We ran rMS-RPBEl on Cs4Au2PBi (Amm2) and found that its hole mass (harmonic mean over directions) is 1.096 m_e. When PbKCsF6 (P3m1) is calculated with TPSS (remark: doubtful), the hole mass (harmonic mean over directions) is 7.791 m_e.